{"compound": "low-density a-InGaZnO₄ (ρ = 4.75 g/cm³)", "system": "10 O atoms (those within 4 Å of the defect) at an O vacancy holding one H (charge -1; as H on metal; the missing O was bonded to 2 In and 1 Zn; nearest metals In at 2.1 Å, In at 2.1 Å, Zn at 2.2 Å, Zn at 2.7 Å and Zn at 3.6 Å)", "method": "r²SCAN", "remark": "not checked against measurements; a learned potential made the glass; metals trap two of the electrons, and in HSE06 such forms are almost never as stable as charge +1; without the cell's charged background, about 0.2 eV higher per unit of positive charge", "initial-state ⟨E_B(defect) − E_B(no defect)⟩ for the O 1s level of the same atoms [eV]": -0.17}